According to LAK on r²SCAN geometries, an O atom (bonded to 3 In; 3.08 Å from the defect) at interstitial H (charge -1; as a hydroxyl; nearest metals Ga at 2.4 Å, In at 2.5 Å, In at 2.8 Å, In at 3.0 Å and In at 3.6 Å) in amorphous In-Ga-Zn-O (In:Ga:Zn = 3:2:1) (remark: such values missed their lab check; a learned potential made the glass; it may ionize in a larger cell; metals trap two of the electrons, and in HSE06 such forms are almost never as stable as charge +1) has a quadrupole coupling C_Q of ¹⁷O of 4.29 MHz.
At the PBEsol level, Ti at the coincidence interface of Rh(111) with TiN(001) (one solute atom per 1.00 nm², matched at 16:11 surface cells, rotated by 4.3°, TiN strained by 2.4% and -0.8%) (remark: not checked against measurements; an idealized interface, with no sites tried inside the TiN) shows a segregation energy from a substitutional site in bulk Rh (negative if bound) (most stable site) of -0.17 eV.
At the HSE06 level, a near-interface V_N–H defect in the Al2SiO5/GaN(0001) stack (0.8 Å inside GaN from interface 2, Al2SiO5/GaN on the (000-1) N face) (remark: one site in one model; includes a wider rearrangement of the stack; its depth differs with its charge; not checked against measurements) shows a binding energy (positive if bound) relative to interstitial H 5.1 Å into the GaN (Fermi level at the CBM of GaN) of 2.28 eV.
At the rev-vdW-DF2//r²SCAN+rVV10 level, the removal of one surface atom as RhI3(g) on rhodium (111) surface, bare before adsorption, with 8.0 × 10¹⁴ I atoms/cm² adsorbed (periodic surface cell, 0.75 nm² in area) (remark: not checked against measurements; an upper bound; r2SCAN+rVV10's magnetism here may be an artefact) shows a removal energy (at the easiest site found, with any ligands taken from the surface) of 4.22 eV.
According to PBEsol, sphalerite-type Al0.75Sc0.25N with P on 4.17% of the anion positions (zero pressure, one Al36Sc12P2N46 SQS) (remark: not checked against measurements) has a lattice constant a of 4.536 Å.
According to DD-r²SCAN, tungsten replacing aluminum in wurtzite aluminum nitride (net spin moment: 1 μB for charge +2, 2 μB for charge +1) (remark: from an extrapolated curve; such barriers missed their lab check, and real ones can be far lower) has a classical capture barrier from the configuration-coordinate curves (hole capture at charge +1) of 1.04 eV.
According to HSE06-D3(BJ)//r²SCAN+rVV10, the etch step *AlF + *O + HF(g) + HF(g) → *AlF-F + *O-H + HF(g), where F is shared with Al (HF splitting its H-F bond over AlF and O, with a second HF as the proton's relay) on fluorinated α-Al2O3(1-102) with 8.2 terminal and 8.2 bridging F per nm² (at a site with one Al that starts bonded to O at 1.83, O at 1.85, O at 1.88, O at 1.94, O at 2.00 and F at 1.93 Å, 1.22 nm² cell) (remark: not checked against measurements; the surface is metastable, as it has a lower form) has a co-adsorption energy of both molecules before reaction (negative if bound) of -2.04 eV.
According to HSE06-D3(BJ)//r²SCAN+rVV10, the etch step *Ga + *AsH2 + HCl(g) → *Ga-Cl + AsH3(g) (HCl turning AsH2 into AsH3, with its Cl going to Ga; once the site has reacted with 2 HCl) on bare In0.5Ga0.5As(110) (1.46 nm² cell) (remark: its k-points omit Γ, so the gap may be too wide; the alloy is an ordered stand-in) has a lowest unoccupied level of the slab (after the step, with any gaseous product gone, relative to vacuum) of -4.15 eV.
At the r2SCAN level, dissolved Mn in ZrC [Fm-3m] (rich limits set by the pure elements or spontaneous vacancies, ignoring other compounds) (remark: this method missed its lab check; this route is in doubt) shows an equilibrium activation energy of diffusion by Zr vacancies, from its most stable site (Zr-rich) of 10.99 eV, an equilibrium activation energy of diffusion by C vacancies, from its most stable site (Zr-rich) of 4.04 eV, an equilibrium activation energy of diffusion by Zr vacancies, from its most stable site (C-rich) of 9.85 eV and an equilibrium activation energy of diffusion by C vacancies, from its most stable site (C-rich) of 7.47 eV.
At the rev-vdW-DF2//r²SCAN+rVV10 level, the reaction 1/2 F2(g) → F(surface) on niobium (110) surface, bare before adsorption, with 19.6 × 10¹⁴ F atoms/cm² adsorbed (periodic surface cell, 0.92 nm² in area) (remark: r2SCAN+rVV10 missed its lab check; a rebuilt layer, which a real surface needn't reach) shows a mean reaction energy (from zero up to this coverage) of -4.33 eV and a mean reaction energy (from 13.0 per nm² up to this coverage) of -3.49 eV.
At the LAK on r²SCAN geometries level, an In atom (bonded to 6 O; 3.63 Å from the defect) at an O vacancy holding two H (charge 0; as two H on metals; the missing O was bonded to 1 In and 2 Zn; nearest metals Zn at 1.9 Å, In at 2.1 Å, Zn at 2.1 Å, Zn at 2.8 Å and Zn at 3.0 Å) in amorphous In-Ga-Zn-O (In:Ga:Zn = 5:1:6) (remark: such values missed their lab check, which had only other elements; a learned potential made the glass; includes a lasting rearrangement of the glass) shows a quadrupole coupling C_Q of ¹¹⁵In of -101 MHz.
At the r2SCAN level, a Zn atom (bonded to 4 O; 3.80 Å from the defect) at an O vacancy holding one H (charge -1; as H on metal; the missing O was bonded to 1 In, 1 Ga and 1 Zn; nearest metals Ga at 1.6 Å, Zn at 1.7 Å, In at 2.5 Å, Zn at 3.2 Å and Ga at 3.2 Å) in amorphous In-Ga-Zn oxide (In:Ga:Zn = 1:2:1) (remark: such values missed their lab check; a learned potential made the glass; metals trap two of the electrons, and in HSE06 such forms are almost never as stable as charge +1; the sign means little, as η is near 1) shows a quadrupole coupling C_Q of ⁶⁷Zn of 30.7 MHz and a field-gradient asymmetry η of 0.93.
At the r²SCAN with HSE06 band edges level, Pd on Sr's site in cubic SrTiO3 [Pm-3m] shows a highest stable charge of 2 e and a lowest stable charge of -2 e.
At the HSE06 level, an interfacial N dangling bond backed by two Si and one Ga, with F added, in Si3N4 on the polar faces of GaN (1.1 Å deep in a-Si3N4 on Ga-face GaN (0001), interface 1) (remark: one site in one model; the site was built around H, so may be tight; a lower structure may be missing; the passivant doesn't stay bonded at the defect; the defect moves or rebonds away from this site; not checked against measurements) shows a binding energy (positive if bound) relative to a free F atom (charge -1 before and after) of 2.09 eV, a binding energy (positive if bound) relative to a free F atom (Fermi level at mid-gap of GaN) of 2.09 eV and a binding energy (positive if bound) relative to a free F atom (Fermi level at the CBM of GaN) of 3.64 eV.
At the HSE06 level, Sn on Hf's site next to interstitial Cu in monoclinic HfO2 [P21/c] (in its lowest form at each charge) (remark: not checked against measurements) shows a lowest principal value of the elastic dipole (positive if it expands the crystal) (charge +1, Fermi level at the valence band top) of 3.9 eV, a middle principal value of the elastic dipole (positive if it expands the crystal) (charge +1, Fermi level at the valence band top) of 11.7 eV and a highest principal value of the elastic dipole (positive if it expands the crystal) (charge +1, Fermi level at the valence band top) of 12.3 eV.
At the ωB97M-V/SMD//B3LYP-D4 level, Hf–O bond cleavage in the hafnium silicate cluster model Hf(OSiH3)2(OH)–OSiH3 by aqueous H2O2 with the reagent's O–O bond left intact (3 additional explicit water molecules, 1 M etchant, pathway in which the metal first binds the incoming group) (remark: this method missed its lab check; includes the metal's uptake of water; the metal may hold too few waters; forms with a further bridge, which can be much lower, were left out) shows a Gibbs energy of the reactant complex relative to the separated reactants (25 °C) of -43.5 kJ/mol, a Gibbs energy of the first transition state relative to the separated reactants (Hf-O forms and H transfer, 25 °C) of 2.7 kJ/mol, a Gibbs energy of the first intermediate relative to the separated reactants (with the bond whole and a new group other than water on the metal, 25 °C) of -46.9 kJ/mol, a Gibbs energy of the second transition state relative to the separated reactants (2 H transfers, 25 °C) of -14.1 kJ/mol, a Gibbs energy of the second intermediate relative to the separated reactants (with the bond whole and a new group other than water on the metal, 25 °C) of -18.7 kJ/mol and a Gibbs energy of the third transition state relative to the separated reactants (Hf-O breaks, 25 °C) of 9.2 kJ/mol.
According to rev-vdW-DF2, an ordered monolayer of the phosphonic acid C12H24F3O3P (R-PO(OH)2 → RPO3H* + ½ H2, R = 12,12,12-trifluorododecyl) on bare TiN(100) (3.74 molecules per nm², 1 per cell) (remark: this kind of calculation missed its lab check; such tilts were far too large) has a tilt of the tails from the surface normal of 49 degrees.
According to LC-ωPBE-D3(BJ)/SMD//B3LYP-D4 with no outer waters, the formation of [Fe(C7H6N2)(H2O)5]³⁺ from [Fe(H2O)6]³⁺ and C7H6N2 in water with loss of H2O (ligand, in any protonation state: benzimidazole) (remark: the same calculation in ωB97M-V/SMD missed its lab check; the method's mean absolute error on like measurements is 10.4 log units) has a log10 of the binding constant at 25 °C of 6.2.
According to r²SCAN molecular dynamics, one impact of a neutral 25 eV Ar atom on clean amorphous InGaZnO4 surface (incident along the surface normal, impact point 0.1 Å from the centre of the widest gap among the topmost atoms, path 1.13 Å from O at 1.8 Å below the top and 1.83 Å from Zn at 2.4 Å below the top, substrate at 0 K) (remark: the total energy wasn't well conserved; one trajectory, not a mean; a learned potential made the glass) has a greatest recoil energy of any of the slab's O atoms of 6.26 eV, a greatest recoil energy of any of the slab's In atoms of 3.94 eV, a greatest recoil energy of any of the slab's Ga atoms of 0.60 eV and a greatest recoil energy of any of the slab's Zn atoms of 2.08 eV.
According to ωB97M(2) with measured sublimation enthalpies and rev-vdW-DF2's formation energy of the solid, the reaction 2 MoOCl4(g) + 4 SiH3Cl(g) → MoSi2(s) + MoO2Cl2(g) + 2 SiCl2(g) + 3 Cl2(g) + 6 H2(g) (remark: the same calculation in ωB97M-V missed its lab check) has a reaction enthalpy at 298 K of 6.51 eV.
At the r2SCAN level, Fe impurity in hexagonal Hf (hafnium) [P63/mmc] (remark: this method missed its lab check on differences between solutes) shows an equilibrium activation energy of diffusion by vacancies, from its most stable site of 3.33 eV.
At the LDA level, polar orthorhombic (Pca21) ZrO2 with Y on 6.25% of the cation sites and Nb on 6.25% of the cation sites (Zr28Y2Nb2O64 SQS supercell, one configuration, matched to the polar phase's (001) plane at +2% biaxial strain, own lowest-energy orientation) (remark: not checked against measurements) shows a shortest edge of the pseudocubic cell of 4.954 Å, a middle edge of the pseudocubic cell of 5.124 Å and a longest edge of the pseudocubic cell of 5.321 Å.
At the PBEsol (partly with r²SCAN force constants) + T-matrix and Boltzmann transport level, iron replacing boron in cubic BN (boron nitride) [F-43m] (charge state -2, 3 unpaired electrons, free-carrier scattering neglected, defect concentration 1 × 10²⁰ cm⁻³) (remark: the same calculation in r2SCAN missed its lab check on dopants that give free carriers; leaves out scattering by the defect's spin or reorientation; from a small supercell, whose images affect the defect strongly) shows a lattice thermal conductivity at 300 K (with only the defect's mass change) of 390 W/(m K).
At the HSE06 level, a Si atom (bonded to 4 Si at 2.34 to 2.36 Å; 3.9 Å from the defect's centre; 3.4 Å into the Si from the interface) at a Si vacancy (charge 0; 3.4 Å into the Si from the interface) in a stack of commensurately grown Si0.5Ge0.5 on the (001) surface of silicon (remark: one small model of the interface) shows an intrinsic-atomic-orbital (IAO) charge of Si (ground state) of 0.00 e.
According to RPBE on rescaled r²SCAN geometries, the bound O–vacancy pair, with the vacancy on the Ti site, in cubic RuTi [Pm-3m] (O coordinated by 1 Ru and 4 Ti, one Ru displaced from its own site onto the Ti sublattice, vacancy formation energy included, O supplied by H2O with H2 released, removed Ti referenced to elemental Ti) (remark: not checked against measurements) has a solution energy (without zero-point energy) of 3.53 eV and a solution energy (with zero-point energy from r2SCAN) of 3.32 eV.
According to r2SCAN, tellurium replacing arsenic in zinc blende gallium arsenide (lowest formation energy configuration for each q) has a relaxation volume (charge +1, Fermi level at the valence band top) of 14.1 Å³, a relaxation volume (charge +1, Fermi level at the conduction band bottom) of 31.9 Å³, a slope of the formation energy with tensile biaxial strain in the (001) plane (charge +1, Fermi level at the valence band top) of -73 meV/% and a slope of the formation energy with tensile strain under uniaxial stress along [110] (charge +1, Fermi level at the valence band top) of -36 meV/%.
At the r2SCAN level, an In atom (bonded to 5 O; 3.11 Å from the defect) at an O vacancy (charge +2; the missing O was bonded to 1 In and 3 Zn; nearest metals Zn at 2.4 Å, Zn at 2.5 Å, Zn at 2.7 Å, Zn at 3.1 Å and In at 3.1 Å) in amorphous oxide of In and Zn in the atomic ratio 1:5 (remark: such values missed their lab check, which had only other elements; a learned potential made the glass; includes a lasting rearrangement of the glass) shows a quadrupole coupling C_Q of ¹¹⁵In of 452 MHz and a field-gradient asymmetry η of 0.41.
At the r2SCAN level, an O atom (neighbours Ga at 1.83 Å (which has 4 O), Ga at 1.89 Å (5 O), Ga at 1.93 Å (3 O); 3.0 Å from the defect) at an O vacancy (charge 0; the missing O was bonded to 3 Ga; nearest metals Ga at 1.5 Å, Ga at 1.6 Å, Ga at 2.3 Å, Ga at 3.4 Å and Ga at 3.4 Å) in amorphous Ga-Zn oxide (Ga:Zn = 5:1) (remark: such values missed their lab check; a learned potential made the glass) shows a quadrupole coupling C_Q of ¹⁷O of 4.73 MHz and a field-gradient asymmetry η of 0.23.
According to rev-vdW-DF2, the band of the antisymmetric Mo-Cl stretch of Cl bonded to Mo (the higher in wavenumber of 2 such; one mode per cell) at the reacting site before the step O-MoCl4* + AlMe3 → O-MoMeCl3* + AlMe2Cl (earlier: MoCl5 binds at O-H and loses Cl as HCl) on low-cristobalite SiO2(101) (single-silanol coverage: 4.9 nm⁻²) (computational cell 1.6 nm² in area) (remark: such values missed their lab check in r2SCAN+rVV10) has a harmonic wavenumber of 423 cm-1.
According to PBEsol on HSE06 geometries, Al on Ga's site next to Fe on Ga's site in wurtzite GaN [P63mc] (charge 0, spin 5/2, about C1 symmetry) has a net spin on all the Al atoms of 0.01 electrons, a net spin on all the Fe atoms of 3.83 electrons, a net spin on all the Ga atoms of 0.17 electrons and a net spin on all the N atoms of 0.99 electrons.
At the DD-PBE0 level, a substitutional fluorine impurity (F_O) in amorphous In-Ga-Zn-O of composition In:Ga:Zn = 1:4:1 (average over sites) (remark: a learned potential made the glass; not checked against measurements; some of its traps are shallow in r2SCAN, and may ionise in a larger cell) shows a transition level below conduction band (+1/-1) of -0.04 eV.
According to r²SCAN ΔSCF on r²SCAN+rVV10 geometries, a C atom (bonded to 3 H and C; one of 2 alike) of intact adsorbed AlMe2(OiPr) on (0001) face of SiC (4H polytype) bearing one OH per uppermost Si atom (adsorbate coverage of 1.02 per nm²) (remark: not checked against measurements; an idealized termination) has a core-level C 1s binding-energy shift (relative to C bonded to 3 H and C in gaseous AlMe2(OiPr)) of -0.84 eV, an initial-state part of the C 1s shift (relative to C bonded to 3 H and C in gaseous AlMe2(OiPr)) of 0.20 eV and a final-state (screening) part of the C 1s shift (relative to C bonded to 3 H and C in gaseous AlMe2(OiPr)) of -1.04 eV.